Calculated properties

- Ta₆FeNi in #200: GGA-PBEsol calculated band gap Eg 0.00 eV
- Mn₂HgPb in #123: PET-OMat-S (machine-learned potential) (remark: not the ground state) bulk elastic modulus 44 GPa